DFT results

formula  symmetry  case  method  remark  isotropic hyperfine constant a$_{iso}$ of ¹³⁹La [MHz]  b(¹³⁹La) (A∥ = a$_{iso}$ + 2b) [MHz]
hexagonal lanthanum sesquioxide  -  Hf replacing La paired with Hf replacing La (Hf$_\text{La}$–Hf$_\text{La}$), charge -1, spin 1/2, about C1 symmetry, nucleus: La with 7 O at 2.37 to 3.10 Å, with the most spin  r2SCAN on HSE06 geometries  this charge is never the stable one; the cell is far too small for this state; the isotropic part lacks core polarization  65.6  7.18
HfZrO4  Pc  La on Zr's site next to interstitial H, polar orthorhombic phase, Hf and Zr in alternate (001) planes, charge +1, spin 1/2, about C1 symmetry, nucleus: La with 8 O at 2.30 to 2.91 Å and 1 H at 2.92 Å, part of the defect, 2.31 Å from the atom with the most spin  r2SCAN on HSE06 geometries  a lower, rearranged state exists; the isotropic part lacks core polarization  138  52.0